β-Si3N4(0001) with 6.0 OH and 6.0 NH per nm², those unreacted N-H bonds that were held in place (7 per cell) around the step O-H* + HfCl4 → O-HfCl3* + HCl, 1.5 nm² cell by finite-field PBEsol (remark: not checked against measurements; each bond is taken as a local mode) => summed infrared intensity of their stretches (before the step, field normal to the surface) 92 km/mol
HCl-mediated Ti–O bond scission in the TiO$_2$ model cluster TiF$_3$-OTi(OH)$_3$ in water, with 3 extra waters treated explicitly, 1 mol L⁻¹ preassembled etchant, metal first coordinates the incoming group by r2SCAN-D4/SMD//B3LYP-D4 (remark: this method missed its lab check; the metal has fewer neighbors than in many solids, so may react far more easily than its film; the metal may hold too few waters; ωB97M-V's barriers on metals are below measured ones; forms with a further bridge, which can be much lower, were left out) => log10 of the Eyring rate per bond in s⁻¹ (25 °C, 1 mol/L of preassociated etchant) 2.7